Calculated properties

compound  symmetry  system  theory  remark  result
protolytic elimination of HF from GaClF2 + HCl to form GaCl2F in the gas phase  -  -  PBE0-D3(BJ)//ωB97X-D3(BJ)  -  reaction enthalpy ΔHr (298 K) -35.1 kJ mol⁻¹
near-interfacial O_i defect in the a-SiO2/single-layer MoS2 heterostructure  -  0.2 Å into the monolayer MoS2 from interface 1, bonded to 1 S at charge 0, bonded to 1 S at charge -2  r2SCAN+rVV10  one site in one model; one charge is only metastable; includes a wider rearrangement of the stack; not converged with the cell's size; a charge may be bound only by the small cell; the same calculation in HSE06 missed its lab check  (-1/-2) charge transition level above the VBM of monolayer MoS2 2.05 eV
CO adsorbed on β-Si3N4(0001) with 6.0 Cl and 6.0 NH per nm²  -  coverage 0.67 per nm², intact  r2SCAN+rVV10  not checked against measurements  E_slab+ads − E_slab − E_ads,free -0.09 eV
vacant N site near the boundary between non-crystalline Al2O3 and non-crystalline Si3N4  -  interface 2, depth 1.8 Å into a-Si3N4, 3 silicon neighbors  r²SCAN  one site in one model; the same calculation in HSE06 missed its lab check  (+1/0) charge transition level above the VBM of amorphous Si3N4 2.12 eV; (0/-1) charge transition level above the VBM of amorphous Si3N4 2.35 eV
reaction Ir(C2H4)2(acac)* → Ir(C2H4)(acac)* + C2H4* on Ir(111) precovered with 5.0 C2H5 per nm²  -  1.61 nm² cell, acac: acetylacetonate  rev-vdW-DF2  this method missed its lab check on clean surfaces' barriers; DFT didn't follow the whole path; it binds differently on the clean surface; the clean surface's value is doubtful  transition-state energy relative to that on the clean surface, both referenced to the gas phase 3.27 eV
a-InZnO (In:Zn = 2:1)  -  In atom (bonded to 5 O; 2.48 Å from the defect) at an O vacancy (charge +2; the missing O was bonded to 4 In; nearest metals In at 2.4 Å, In at 2.5 Å, In at 2.5 Å, In at 2.7 Å and Zn at 3.5 Å)  r²SCAN  not checked against measurements; a learned potential made the glass; without the cell's charged background, about 0.2 eV higher per unit of positive charge; with the core hole its sign may differ  ΔEB(In 1s, initial state) with respect to the pristine-film In average 0.13 eV; In 1s binding energy shift without final-state effects, relative to the same atom in the absence of the defect -0.02 eV
amorphous In-Ga-Zn oxide (In:Ga:Zn = 1:2:1)  -  O atom (bonded to 3 Ga; 3.23 Å from the defect) at interstitial H (charge -1; as a hydroxyl; nearest metals Ga at 2.5 Å, In at 2.7 Å, In at 3.0 Å, Ga at 3.1 Å and Zn at 3.1 Å)  LAK on r2SCAN geometries  such values missed their lab check; a learned potential made the glass; it may ionize in a larger cell; metals trap two of the electrons, and in HSE06 such forms are almost never as stable as charge +1  nuclear quadrupole coupling constant C_Q of ¹⁷O 4.42 MHz
2H-phase MoS2 (P63/mmc) with 1.56% As-for-S substitution (dopant concentration 5.8×10²⁰ cm⁻³)  -  bulk vdW solid, neutral dopant array, undoped-host lattice parameters from r2SCAN+rVV10, site point group 3m  r2SCAN+rVV10  not checked against measurements  average As nearest-neighbor distance 2.539 Å; shift of As away from its nominal lattice site 0.19 Å; avg. NN bond length of the replaced host atom (undoped) 2.405 Å
CoAl  Pm-3m, cubic  Br at a vacancy trap on the Al sublattice, Br with 8 Co and 6 Al neighbors, including Al vacancy formation, chemical potentials from gaseous Br2 for Br and the pure element for Al  r2SCAN+rVV10 on rescaled r2SCAN geometries  not checked against measurements; run without spin, though r2SCAN would give the crystal moments  solution energy without ZPE correction 5.96 eV; impurity solution energy after r2SCAN zero-point correction 5.97 eV
clean monoclinic HfO2(-111) surface  -  surface Hf atom (bonded to 6 O, and to O of the adsorbate; 0.8 Å below the adsorbate-free surface's top heavy atom) beside intact adsorbed Si(OEt)4, surface coverage 0.76 nm⁻²  HSE06 ΔSCF on r2SCAN+rVV10 geometries  its lab check passed, but had no case like this; less sure for a transition metal in a compound  XPS chemical shift of Hf 4f7/2 from the substrate component -0.13 eV
non-crystalline In–Ga–Zn oxide with [In]:[Ga]:[Zn] = 10:1:1  -  16 O atoms (those within 4 Å of the defect) at an O vacancy with one H 2.5 Å away (charge -1; as H on metal; the missing O was bonded to 2 In and 1 Ga; the metals nearest to the vacant site are In at 1.4 Å, Ga at 1.6 Å, In at 2.2 Å, In at 3.2 Å and In at 3.5 Å)  r²SCAN  not checked against measurements; a learned potential made the glass; metals trap two of the electrons, and in HSE06 such forms are almost never as stable as charge +1; without the cell's charged background, about 0.2 eV higher per unit of positive charge  mean initial-state chemical shift in O 1s binding energy with respect to the same sites in the defect-free host 0.08 eV
gas-phase dissociative ionization e⁻ + ScCl2(OtBu) → ScCl(OtBu)⁺ + Cl + 2 e⁻  -  -  B2GP-PLYP-D3(BJ)//ωB97X-D3(BJ)  not checked against measurements  thermodynamic threshold energy at 0 K 11.46 eV
non-crystalline In–Ga–Zn oxide with [In]:[Ga]:[Zn] = 2:1:3  -  O atom (bonded to 1 Ga and 2 Zn; to 1 In, 1 Ga and 2 Zn without the defect; 3.04 Å from the defect) at two interstitial H from a split H2 (charge 0; as one H on metal and a hydroxyl; the metals nearest to either H are Zn at 1.7 Å, Zn at 1.8 Å, Zn at 2.2 Å, In at 2.6 Å and In at 2.8 Å)  LAK on r2SCAN geometries  such values missed their lab check; a learned potential made the glass  nuclear quadrupole coupling constant C_Q of ¹⁷O 1.89 MHz
Os2Al3  I4/mmm  interstitial N next to a vacancy of Al, vacancy on the 2a Al site  PBEsol  not checked against measurements; a lower pair with a displaced host atom isn't counted; only metastable, as the same atoms are lower as a pair  formation energy relative to the most stable N site in the extreme Os-rich limit, where a native defect has zero formation energy 2.54 eV; formation energy relative to the most stable N site in the extreme Al-rich limit, where a native defect has zero formation energy 3.65 eV; ΔEf relative to the most stable N site (midpoint chemical potentials) 3.09 eV
zinc-blende GaP  -  Zn substitutional on Ga complexed with an interstitial H atom (Zn_Ga–H_i), charge 0, atom: P with 1 H at 1.41 Å and 3 Ga at 2.36 Å, 1.4 Å from the defect  r2SCAN ΔSCF  such values missed their lab check, which had only other elements; one k-point can split like atoms by about 0.3 eV  P 2p core-electron binding energy shift (ΔCEBE) relative to the pristine lattice 0.64 eV; initial-state term of ΔEB(P 2p) (defective minus perfect crystal) 0.45 eV; final-state term of the P 2p CLS (referenced to the defect-free bulk) 0.19 eV
low-density amorphous InGaZnO4 (4.75 g/cm³)  -  In atom (bonded to 5 O and 1 H; to 5 O without the defect; 2.25 Å from the defect) at an O vacancy with one H 4.1 Å away (charge +1; as H on metal; the missing O was bonded to 2 Ga and 1 Zn; the metals nearest to the vacant site are Zn at 2.0 Å, Ga at 2.5 Å, Ga at 3.3 Å, In at 3.6 Å and In at 3.7 Å)  r²SCAN  such values missed their lab check, which had only other elements; a learned potential made the glass; includes a lasting rearrangement of the glass  ¹¹⁵In NQCC (C_Q) 147 MHz; quadrupole asymmetry parameter η 0.78
hydroxyl-terminated hexagonal La2O3(0001) with a surface OH density of 10.0 nm⁻²  -  Al atom (in C2H5Al; bonded to C, and to 3 O of the surface) of the adsorbed product of the step O-H* + O-AlEt2* → (O)2AlEt* + C2H6 (earlier: AlEt3 monomer binds at O-H and loses Et as C2H6), surface coverage 0.83 nm⁻²  r2SCAN+rVV10  one of several forms of this termination; the surface is metastable, as it has a lower form; the product may have lower forms  bond length d(Al-C) 1.97 Å; smallest r(Al–O) to a substrate atom 1.77 Å; distance from Al to the farthest surface O atom bonded to it 1.81 Å; vertical offset Δz from the highest non-H atom of the pre-adsorption surface 0.6 Å
antiferrodistortive SrTiO3  -  Al substitutional on Ti complexed with a F substitutional on O (Al_Ti–F_O), charge 0, on the O site with 2 Ti at 1.96 Å and 4 Sr at 2.76 Å, atom: O with 1 Al at 1.91 Å, 1 Ti at 1.92 Å and 4 Sr at 2.72 to 2.82 Å, 1.9 Å from the defect  PBEsol ΔSCF on r2SCAN geometries  such values missed their lab check  O 1s core-level shift relative to the same site in the perfect crystal 0.07 eV; O 1s core-level binding energy shift relative to the average over O sites in the perfect crystal 0.07 eV
clean AlN(10-10) surface  -  surface Al atom (bonded to H and 3 N; 0.1 Å above the adsorbate-free surface's top heavy atom; one of 2 alike) beside reacted trisilylamine (split into H7NSi3 (on N) and 2 × H (on Al)), surface coverage 1.08 nm⁻²  r2SCAN on r2SCAN+rVV10 geometries  other products may be lower  ground-state QTAIM charge of Al 2.36 e; q_Bader(Al) with the core hole (hole charge included) 2.53 e
a-SiC:H with 42 at.% H (modeled as Si40C44H60)  -  reaction Si-Si + H2S → Si-SH + H-Si of one molecule with one Si-Si bond, lowest obtained in a survey of bonds of the same type  r2SCAN+rVV10  this method missed its lab check on reaction energies; the glass is a bond-switching model  product-state energy with the free molecule plus empty glass as the zero of energy (negative = more stable) -0.03 eV
a-GaZnO (Ga:Zn = 2:1)  -  Zn atom (bonded to 4 O; 3.84 Å from the defect) at interstitial H (charge -1; as H on metal; nearest metals Ga at 1.5 Å, Ga at 2.6 Å, Ga at 2.8 Å, Ga at 3.1 Å and Zn at 3.1 Å)  HSE06 on r2SCAN geometries  such values missed their lab check; a learned potential made the glass; usually not the lowest form at this charge; includes a lasting rearrangement of the glass  nuclear quadrupole coupling constant C_Q of ⁶⁷Zn 22.3 MHz
surface reaction Hf(NH3)Cl4_ads → Hf(NH3)Cl3_ads + Cl_ads on HfN(100), Hf/N termination  -  -  optB88-vdW//rev-vdW-DF2  the same calculation in rev-vdW-DF2 missed its lab check  reaction barrier measured from the adsorbed reactant 0.90 eV
Ti(0001) with one top-layer Ti atom replaced by Rh  -  -  rev-vdW-DF2  this method missed its lab check on pure metals; magnetic, but relaxed without spin  formation energy of substitutional Rh on the Ti site (referenced to the elemental solids) -1.45 eV; segregation energy relative to the equivalent site 4.5 Å below the surface (negative if this site is favored) -0.36 eV
cubic GaAs  -  N substitutional on As complexed with a S substitutional on As (N_As–S_As), charge +1, atom: Ga with 1 N at 2.03 Å, 2 As at 2.48 Å and 1 S at 2.62 Å, 2.0 Å from the defect  r2SCAN ΔSCF  such values missed their lab check, which had only other elements; one k-point can split like atoms by about 0.3 eV  Ga 2p core-electron binding energy shift (ΔCEBE) relative to the pristine lattice 0.92 eV; initial-state term of ΔEB(Ga 2p) (defective minus perfect crystal) 0.73 eV; final-state term of the Ga 2p CLS (referenced to the defect-free bulk) 0.19 eV
Rh(hfac) adsorbed on Rh(100)  -  hfac: hexafluoroacetylacetonate  rev-vdW-DF2  a bond is so stretched that an adsorbate may be little more than its pieces  shortest Rh(adsorbate)–Rh(surface) bond length 2.51 Å; closest O(ads)–Rh(surf) contact 2.02 Å; closest C(ads)–Rh(surf) contact 2.12 Å; r_max(O–C), adsorbate-internal bonds 1.34 Å; longest C-C bond length in the adsorbate 1.54 Å; r_max(C–F), adsorbate-internal bonds 1.36 Å
bare GaN(10-10)  -  ordered monolayer of the thiol C4H10S (R-SH → RS* + H*, R = butyl, H* on a surface anion), 2.43 molecules per nm², 2 per cell  optB88-vdW on rev-vdW-DF2 geometries  not checked against measurements  monolayer formation energy per molecule from the uncoated substrate and the vapor (negative values favorable) -3.19 eV
Ga dangling bond with three N back-bonds plus an added F atom near the interface between Si3N4 and the polar faces of Al0.25Ga0.75N  -  depth 0.6 Å in Al0.25Ga0.75N from interface 1 between metal-polar (0001) Al0.25Ga0.75N and Si3N4  HSE06  one site in one model; a metastable level; the glass itself may hold the carrier; a lower structure may be missing; the passivant also bonds to other atoms; the carrier is trapped on other atoms nearby; this method missed its lab check  ε(+1/0) − E_VBM, Al0.25Ga0.75N 0.95 eV
gas-phase dissociative ionization e⁻ + CoCp(CO)(NMe3) → CoCp(CO)⁺ + NMe3 + 2 e⁻  -  -  ωB97M-V//ωB97X-D3(BJ)  not checked against measurements; a ground state's spin is unsure  thermodynamic threshold energy at 0 K 7.85 eV
a-HfO2 on a-In2O3  -  O atom (bonded to 2 Hf at 2.06 to 2.13 Å and 1 La at 2.24 Å; bonded to the added La; 2.8 Å into the amorphous HfO2 from the interface) at an O vacancy with 2 La in place of 2 Hf beside it (charge 0; 1.6 Å into the amorphous HfO2 from the interface) in a stack  r2SCAN ΔSCF on HSE06 geometries  atoms' shifts narrowly missed their lab check; one small model of the interface; includes a wider rearrangement of the stack  ΔBE (O 1s, same atom, with defect minus without) -0.24 eV
a-GaZnO (Ga:Zn = 1:1)  -  Zn atom (bonded to 3 O at 1.84 to 1.97 Å), pristine structure from quench run 3  r2SCAN with semicore states  such values missed their lab check; a learned potential made the glass  nuclear quadrupole coupling constant C_Q of ⁶⁷Zn 50.0 MHz
monoclinic Ga2O3  -  Al substitutional on Ga complexed with a Be substitutional on Ga (Al_Ga–Be_Ga), charge +1, spin 1, on the Ga site with 4 O at a mean 1.84 Å and the Ga site with 6 O at a mean 2.00 Å, about C1 symmetry, nucleus: O with 1 Be at 1.73 Å and 2 Ga at 1.93 to 2.13 Å, 2.67 Å from the atom with the most spin  HSE06  -  smallest-magnitude principal value of the ¹⁷O hyperfine tensor 24.7 MHz; oxygen-17 hyperfine interaction tensor eigenvalue with the middle absolute value 24.8 MHz; oxygen-17 hyperfine interaction tensor eigenvalue farthest from zero -149 MHz; core spin-polarisation contribution to A_iso(¹⁷O) 49.9 MHz
the reaction Ta(CH3)3Cl2* → Ta(CH3)3Cl* + Cl* on Al-terminated Al3Ta(110) precovered with 17.2 H per nm²  -  1.4 nm² cell  rev-vdW-DF2  this method missed its lab check on clean surfaces' barriers; the barrier may be too high, as the path starts above the reactants' lowest state; the surface itself rearranges; the layer rearranges into a higher form than its reference, and a lower one may exist; the search may have missed a lower arrangement of the layer; may include a further rebuilding of the surface; it binds differently on the clean surface  transition-state energy relative to that on the clean surface, both referenced to the gas phase 0.41 eV